DFT results

[LDA] B19 MoIr in Pmma, -1% biaxial strain in the (001) plane: density of states within about 0.2 eV of the Fermi level = 0.677 states/eV per atom, mean Fermi velocity = 5.690 10⁵ m/s
[HISS] Sc3ZnC in P6_3/m: density of states within about 0.2 eV of the Fermi level = 0.529 states/eV per atom
[r²SCAN+SOC] Zr3HfCN3 in Amm2, on the lattice of Zr3NbCN3: density of states within about 0.2 eV of the Fermi level = 0.263 states/eV per atom
[AM05] C54 TiSi2 in Fddd, +1.2% uniaxial strain along [100]: density of states within about 0.2 eV of the Fermi level = 0.361 states/eV per atom, energy relative to the unstrained cell = 1.908 meV/atom, uniaxial stress, positive in tension = 3.772 GPa